When CdZn$_3$S$_3$Se (R3m, No. 160) is calculated with WC, the orientationally averaged effective hole mass (harmonic average) is 0.349 m₀.

We ran DFT-PBE on Ga$_4$SeS$_5$ (P1, No. 1) and found that its orientationally averaged effective hole mass (harmonic average) is 0.563 m₀ and its ΔE$_{mix}$ vs. Cc Ga$_2$Se$_3$ and Cc Ga$_2$S$_3$ is 3.775 meV/atom.

When Be$_3$ZnSTeSe$_2$ (Cm, No. 8) is calculated with RPBE, the orientationally averaged effective hole mass (harmonic average) is 0.363 m₀ and the ΔE$_{mix}$ vs. R3m Be$_3$ZnSSe$_3$ and R3m Be$_3$ZnSTe$_3$ is 19.23 meV/atom.

When CsRbTiF$_6$ (P3m1, No. 156) is calculated with DFT-PBEsol (remark: doubtful), the orientationally averaged effective hole mass (harmonic average) is 8.085 m₀.

We ran r2SCAN+D3(BJ) on an atomically thin sheet of lead(IV) fluoride (I4/mmm, No. 139) (3 layers thick) (remark: doubtful) and found that its orientationally averaged effective hole mass (harmonic average) is 7.728 m₀.

When Mg$_3$Cd$_2$Be$_2$ZnS$_8$ (P2, No. 3) is calculated with DFT-PBEsol (remark: doubtful), the orientationally averaged effective hole mass (harmonic average) is 0.567 m₀.

When an atomically thin sheet of WSSe (R3m, No. 160) (2 layers thick) is calculated with DFT (LDA), the orientationally averaged effective hole mass (harmonic average) is 0.897 m₀.

We ran rev-vdW-DF2 on GeSb$_2$Se$_4$ (R3m, No. 160) (remark: doubtful: the gap is so narrow that the bands may be inverted) and found that its orientationally averaged effective hole mass (harmonic average) is 0.173 m₀.

When an atomically thin sheet of HfSSe (P3m1, No. 156) (2 layers thick) is calculated with DFT (LDA), the orientationally averaged effective hole mass (harmonic average) is 0.191 m₀.

When ZnCdP$_2$O$_6$ (R3, No. 146) is calculated with PBE+D3 (remark: doubtful), the orientationally averaged effective hole mass (harmonic average) is 5.896 m₀.

We ran r2SCAN+rVV10 on pyrochlore Lu$_2$Zr$_2$O$_7$ (Fd$\bar{3}$m, No. 227) and found that its orientationally averaged effective hole mass (harmonic average) is 1.235 m₀, its modulus of rigidity (Hill average) is 97.52 GPa, its VRH Young's modulus is 249.1 GPa, its C$_{11}$ is 336.5 GPa, its C$_{12}$ is 110.9 GPa and its C$_{44}$ is 88.48 GPa.

We ran DFT-PBE on Ba6HfTiO10 (I-42m) (remark: doubtful) and found that its orientationally averaged effective hole mass (harmonic average) is 1.261 m₀.

We ran DFT (LDA) on In$_2$AlPAs$_2$ (Cm, No. 8) (remark: doubtful: the gap is so narrow that the bands may be inverted) and found that its orientationally averaged effective hole mass (harmonic average) is 0.057 m₀.

We ran DFT-r2SCAN on an atomically thin sheet of Hf$_2$TiSnS$_8$ (Cm, No. 8) (2 layers thick) and found that its orientationally averaged effective hole mass (harmonic average) is 0.434 m₀.

We ran DFT-PBE on SrCaOsH$_6$ (F$\bar{4}$3m, No. 216) (remark: doubtful) and found that its orientationally averaged effective hole mass (harmonic average) is 6.206 m₀.

When a sheet of Cr2ICl2Br3 is calculated with MS2, the orientationally averaged effective hole mass (harmonic average) is 5.613 m₀ and the maximum site-projected spin moment is 2.743 μB.

When In$_2$Ga$_2$P$_3$As (Amm2, No. 38) is calculated with DFT (LDA), the orientationally averaged effective hole mass (harmonic average) is 0.103 m₀.

We ran GFN1-xTB (tight binding) on SnCSi$_{22}$ (Amm2, No. 38) and found that its orientationally averaged effective hole mass (harmonic average) is 0.359 m₀, its modulus of rigidity (Hill average) is 47.68 GPa, its VRH Young's modulus is 121.3 GPa, its maximum phonon frequency at Γ (simulation cell) is 494.3 1/cm, its ΔE$_{mix}$ vs. Pmm2 SnSi$_{11}$ and Pmm2 CSi$_{11}$ is -4.759 meV/atom and its Hill-averaged Poisson ratio is 0.272.

We ran PBE+D3(BJ) on Be$_2$CdZnTe$_2$Se$_2$ (Cm, No. 8) (remark: doubtful) and found that its orientationally averaged effective hole mass (harmonic average) is 0.340 m₀.

We ran rev-vdW-DF2 on an atomically thin sheet of 2H-tungsten(IV) telluride (1 layer thick) and found that its orientationally averaged effective hole mass (harmonic average) is 0.427 m₀.

We ran revPBE+D3(BJ) on SnSiO$_4$ (C222$_1$, No. 20) and found that its orientationally averaged effective hole mass (harmonic average) is 3.490 m₀.

When a sheet of ZrSSe (P3m1) (3 layers) is calculated with DFT-r2SCAN, the orientationally averaged effective hole mass (harmonic average) is 0.243 m₀.

We ran rVV10 on an atomically thin sheet of molybdic anhydride-II (1 layer thick) and found that its orientationally averaged effective hole mass (harmonic average) is 1.220 m₀.

When Li$_4$PCl (R$\bar{3}$m, No. 166) is calculated with DFT-PBEsol (remark: doubtful), the orientationally averaged effective hole mass (harmonic average) is 0.464 m₀.